Computed values

trigonal B3AlN3As (space group P3m1); PBE+D3(BJ); density of states within about 0.4 eV of the Fermi energy: 0.099 states/eV per atom
orthorhombic In5GaAsBi5 (space group Pmm2); PBE+D3 (remark: doubtful: the average over energy may be far from the value at the Fermi level itself, and can even change the other way); density of states within about 0.4 eV of the Fermi energy: 0.334 states/eV per atom
orthorhombic WHfSiGeO8 (space group Imm2); PBE (remark: doubtful); density of states within about 0.4 eV of the Fermi energy: 0.227 states/eV per atom
orthorhombic ReMo3S8 (space group Pmm2), -1% isotropic strain within the (010) plane; PBE+D3(BJ); density of states within about 0.4 eV of the Fermi energy: 0.234 states/eV per atom; strain-induced change in total energy: 2.725 meV/atom; mean in-plane stress σ∥ (positive = tensile): -2.441 GPa
orthorhombic PdCo2RuSi8 (space group Pmmm); PBE; density of states within about 0.4 eV of the Fermi energy: 0.339 states/eV per atom
tetragonal WTaO4 (space group P-42_1m); PBE; density of states within about 0.4 eV of the Fermi energy: 0.369 states/eV per atom
trigonal CrZrHfN3 (space group P3m1); LDA; density of states within about 0.4 eV of the Fermi energy: 0.350 states/eV per atom; maximum spin magnetic moment on a single atom: 2.079 Bohr magnetons
CuNiMn4O8 (space group F-43m); MS2; density of states within about 0.4 eV of the Fermi energy: 0.626 states/eV per atom; spin polarisation in the vicinity of the Fermi level: -20.85 %; maximum spin magnetic moment on a single atom: 2.300 Bohr magnetons
hexagonal YbC6 (space group P6_3/mmc); PBEsol (remark: doubtful); density of states within about 0.4 eV of the Fermi energy: 0.333 states/eV per atom
rhombohedral Ni3CoTiSi10 (space group R3m); PBE; density of states within about 0.4 eV of the Fermi energy: 0.299 states/eV per atom
orthorhombic Pt2CoMn (space group Pmmm); LDA; density of states within about 0.4 eV of the Fermi energy: 1.069 states/eV per atom; maximum spin magnetic moment on a single atom: 3.312 Bohr magnetons
hexagonal Al3Hf3C5 (space group P6_3/mmc); PBE; density of states within about 0.4 eV of the Fermi energy: 0.083 states/eV per atom